Task: estimate the ωB97M-V//r²SCAN+rVV10 result for the reaction O-H* + Hf(OtBu)4 → O-Hf(OtBu)3* + tBuOH (Hf(OtBu)4 = tetrakis(tert-butoxo)hafnium) at a full inhibitor layer of bis(dimethylamino)dimethylsilane (bound by SiMe2(NMe2)2 + H* → SiC4H12N* + C2H7N; 2.1 per nm²), less one molecule per cell, on amorphous SiO2 surface with an OH density of 4.1 nm⁻² (1.45 nm² cell) (remark: not checked against measurements; crowded by its periodic images; one patch of a glass that a learned potential made; the reference layer relaxed to a lower form; the slab has a lower form).
Answer: activation barrier relative to the adsorbed state 0.51 eV

Q: What does rev-vdW-DF2//r²SCAN+rVV10 give for the etch step (*Si)(*SiH)SiH2 + H(g) → (*Si)SiH3 + *SiH• (H• breaking the Si-Si chain bond; once the site has reacted with 1 H2) on H-terminated Si(110) (one H per surface Si atom) (1.25 nm² cell) (remark: r2SCAN+rVV10 missed its lab check on barriers; no saddle was found; other bonds change too; semilocal DFT tends to lower or remove radicals' barriers)?
A: The activation energy barrier with the start of the path taken as zero is 1.10 eV.